Computed values

4H-CSi in P63mc, no. 186, Si self-interstitial, 4H polytype, charge 0, on the Si site with 4 C at 1.89 to 1.90 Å, atom: C with 5 Si at 1.89 to 2.03 Å, 1.9 Å from the defect / r2SCAN meta-GGA / ground-state Bader charge of C -2.81 e / Bader charge difference Δq of C (defective minus pristine crystal) -0.08 e
adsorbate-free Mo (110) facet, C atom (bonded to H and 2 C; one of 2 alike) of intact adsorbed RuCp2, adsorbate coverage of 0.89 per nm² / r2SCAN on r2SCAN+rVV10 geometries (remark: partly dissociated, with a bond stretched by over 18%) / Bader charge on C in the ground state -0.04 e / final-state Bader charge of C, including the core-hole charge -1.24 e / Bader electrons gained by the adsorbate upon core-hole creation (overestimates the charge transfer) 0.85
adsorbate-free Ru (0001) facet, C atom (bonded to 3 H and S) of intact adsorbed MeSO3H, adsorbate coverage of 0.99 per nm² / r2SCAN on r2SCAN+rVV10 geometries (remark: at best metastable, as a reacted form is lower) / Bader charge on C in the ground state -0.21 e
adsorbate-free Cu (100) facet, C atom (bonded to 3 H and C) of intact adsorbed EtOH, adsorbate coverage of 0.99 per nm² / r2SCAN on r2SCAN+rVV10 geometries (remark: the hole is probably overscreened in this small cell) / final-state Bader charge of C, including the core-hole charge -1.14 e / Bader electrons gained by the adsorbate upon core-hole creation (overestimates the charge transfer) 0.30
bare monoclinic ZrO2(-111), C atom (bonded to H, O and 2 C) of intact adsorbed iPrOH, coverage 0.75 per nm² / r2SCAN on r2SCAN+rVV10 geometries / Bader charge on C in the ground state 0.51 e / final-state Bader charge of C, including the core-hole charge -0.58 e / Bader electrons gained by the adsorbate upon core-hole creation (overestimates the charge transfer) 0.14
adsorbate-free W (110) facet, C atom (in C8H10O2Ru; bonded to O and Ru, and to 3 W of the surface; C-O 1.38 Å, C-Ru 2.10 Å, C-surface W 2.05 to 2.33 Å) of reacted tricarbonyl(2,3-dimethylbutadiene)ruthenium (split into C8H10O2Ru (on W) and CO (on W)), adsorbate coverage of 0.88 per nm² / r2SCAN on r2SCAN+rVV10 geometries (remark: other products may be lower) / Bader charge on C in the ground state -0.22 e / final-state Bader charge of C, including the core-hole charge -0.73 e / Bader electrons gained by the adsorbate upon core-hole creation (overestimates the charge transfer) 1.06
non-crystalline SiO2 carrying 4.1 OH per nm² of surface, C atom (in a molecule with no bond to the surface; bonded to 3 H and O) of intact adsorbed Hf(MeCp)2Me(OMe), adsorbate coverage of 0.69 per nm² / r2SCAN on r2SCAN+rVV10 geometries (remark: one small patch, and a learned potential made the glass; the surface is metastable, as it has a lower form) / Bader charge on C in the ground state 0.49 e / final-state Bader charge of C, including the core-hole charge -0.57 e / Bader electrons gained by the adsorbate upon core-hole creation (overestimates the charge transfer) 0.06
hydroxylated monoclinic HfO2(-111) surface (2.3 terminal OH/nm², 2.3 bridging OH/nm²), C atom (in C4H10Al; bonded to 3 H and C; one of 2 alike) of the adsorbed product of the step O-H* + AlEt3 → O-AlEt2* + C2H6, adsorbate coverage of 0.76 per nm² / r2SCAN on r2SCAN+rVV10 geometries (remark: the product may have lower forms) / Bader charge on C in the ground state 0.02 e / final-state Bader charge of C, including the core-hole charge -1.06 e / Bader electrons gained by the adsorbate upon core-hole creation (overestimates the charge transfer) 0.08 / range of initial-state C 1s core-level shifts among like atoms (max − min) 0.34 eV
gaseous 2,4-dimethyl-1,3-pentadiene (Hdmpd), C atom (bonded to 3 C; the lower in binding energy of 2 such), free molecule / r2SCAN on r2SCAN+rVV10 geometries / Bader charge on C in the ground state 0.07 e / final-state Bader charge of C, including the core-hole charge -1.18 e
gaseous N,N'-dimethyl-2,4-pentanediimine (enamine) (Hnacnac), C atom (bonded to 3 H and N; C-N 1.44 Å), free molecule / r2SCAN on r2SCAN+rVV10 geometries / Bader charge on C in the ground state 0.40 e / final-state Bader charge of C, including the core-hole charge -0.74 e
adsorbate-free Ir (111) facet, C atom (bonded to 3 H and C; C-C 1.51 Å) of intact adsorbed acetylacetone (enol), adsorbate coverage of 0.98 per nm² / r2SCAN on r2SCAN+rVV10 geometries / Bader charge on C in the ground state 0.00 e / final-state Bader charge of C, including the core-hole charge -1.11 e / Bader electrons gained by the adsorbate upon core-hole creation (overestimates the charge transfer) 0.60
non-crystalline InGaZnO4 carrying 6.9 OH per nm² of surface, C atom (bonded to H, O and 2 C) of intact adsorbed iPrOH, adsorbate coverage of 0.86 per nm² / r2SCAN on r2SCAN+rVV10 geometries (remark: one small patch, and a learned potential made the glass; the surface is metastable, as it has a lower form) / Bader charge on C in the ground state 0.49 e / final-state Bader charge of C, including the core-hole charge -0.59 e / Bader electrons gained by the adsorbate upon core-hole creation (overestimates the charge transfer) 0.13
bare RuAl (110) substrate, C atom (in C8H12Pt; bonded to 3 H and C) of reacted Pt(MeCp)Me3 (split into C8H12Pt (on Al and Ru), CH3 (on Al and Ru) and H (on Ru)), adsorbate coverage of 1.00 per nm² / r2SCAN on r2SCAN+rVV10 geometries (remark: other products may be lower) / Bader charge on C in the ground state -0.03 e / final-state Bader charge of C, including the core-hole charge -1.14 e / Bader electrons gained by the adsorbate upon core-hole creation (overestimates the charge transfer) 0.62
bare TiN(100), C atom (bonded to 2 H and 2 C; one of 4 alike) of intact adsorbed HexSH, coverage 0.86 per nm² / r2SCAN on r2SCAN+rVV10 geometries / Bader charge on C in the ground state 0.10 e / range of initial-state C 1s core-level shifts among like atoms (max − min) 0.52 eV
gaseous 1-dimethylamino-2-propanol (Hdmap), C atom (bonded to 3 H and N; one of 2 alike), free molecule / r2SCAN on r2SCAN+rVV10 geometries / Bader charge on C in the ground state 0.51 e / final-state Bader charge of C, including the core-hole charge -0.75 e
(OH + H)/Si(100)-(2×1) (one pair per dimer, all OH on one side of the row), C atom (in a molecule with no bond to the surface; bonded to 2 C and N) of intact adsorbed aniline, adsorbate coverage of 0.85 per nm² / r2SCAN on r2SCAN+rVV10 geometries / Bader charge on C in the ground state 0.38 e / final-state Bader charge of C, including the core-hole charge -0.86 e / Bader electrons gained by the adsorbate upon core-hole creation (overestimates the charge transfer) 0.07
BN in F-43m, no. 216, substitutional C solute on the B site at a coherent (111) twin boundary, rotation twin, q = +1 / r2SCAN meta-GGA / Q_Bader(C), site nearest the fault plane 1.08 e / nearest-neighbour distance of C at the site closest to the fault plane 1.507 Å / Q_Bader(C), far from the fault 1.10 e / C nearest-neighbour distance far from the fault plane 1.506 Å
bare Al(111), C atom (bonded to 3 H and C; one of 2 alike) of intact adsorbed acetylacetone (enol), coverage 0.91 per nm² / r2SCAN on r2SCAN+rVV10 geometries / Bader charge on C in the ground state -0.03 e
bare NiAl (110) substrate, C atom (bonded to 3 H and N; one of 3 alike) of intact adsorbed AlH3(NMe3), adsorbate coverage of 1.08 per nm² / r2SCAN on r2SCAN+rVV10 geometries (remark: the hole is probably overscreened in this small cell; a charge-transfer final state, so the main line may lie higher) / final-state Bader charge of C, including the core-hole charge -0.84 e / Bader electrons gained by the adsorbate upon core-hole creation (overestimates the charge transfer) 0.57
adsorbate-free Rh (111) facet, C atom (bonded to 3 H and Al) of intact adsorbed AlMe2(OiPr), adsorbate coverage of 1.01 per nm² / r2SCAN on r2SCAN+rVV10 geometries (remark: partly dissociated, with a bond stretched by over 18%; at best metastable, as a reacted form is lower) / Bader charge on C in the ground state -0.70 e / final-state Bader charge of C, including the core-hole charge -1.35 e / Bader electrons gained by the adsorbate upon core-hole creation (overestimates the charge transfer) 0.49
β-Si3N4(0001) surface with 6.0 NH2 and 6.0 NH groups per nm², C atom (in C9H24HfN3; bonded to 3 H and C; one of 3 alike) of the adsorbed product of the step N-H* + Hf(NEtMe)4 → N-Hf(NEtMe)3* + HNEtMe, adsorbate coverage of 0.67 per nm² / r2SCAN on r2SCAN+rVV10 geometries (remark: the product may have lower forms) / Bader charge on C in the ground state -0.07 e / final-state Bader charge of C, including the core-hole charge -1.09 e / Bader electrons gained by the adsorbate upon core-hole creation (overestimates the charge transfer) 0.08 / range of initial-state C 1s core-level shifts among like atoms (max − min) 0.16 eV
bare α-Al2O3(0001), C atom (bonded to 3 H and Al, and to Al of the surface; one of 2 alike) of intact adsorbed AlMe2Cl, coverage 0.73 per nm² / r2SCAN on r2SCAN+rVV10 geometries / Bader charge on C in the ground state -0.82 e / final-state Bader charge of C, including the core-hole charge -1.43 e / Bader electrons gained by the adsorbate upon core-hole creation (overestimates the charge transfer) 0.16 / range of initial-state C 1s core-level shifts among like atoms (max − min) 0.12 eV
gaseous trichloro(propyl)silane (Si(nPr)Cl3), C atom (bonded to 2 H and 2 C), free molecule / r2SCAN on r2SCAN+rVV10 geometries / Bader charge on C in the ground state 0.07 e / final-state Bader charge of C, including the core-hole charge -1.06 e
pristine (010) facet of Pnma NiSi (smallest lattice constant b), C atom (bonded to 3 H and C; one of 2 alike) of intact adsorbed iPrOH, adsorbate coverage of 0.89 per nm² / r2SCAN on r2SCAN+rVV10 geometries (remark: the thin slab distorts; the surface is metastable, as it has a lower form; the hole is probably overscreened in this small cell) / final-state Bader charge of C, including the core-hole charge -1.10 e / Bader electrons gained by the adsorbate upon core-hole creation (overestimates the charge transfer) 0.31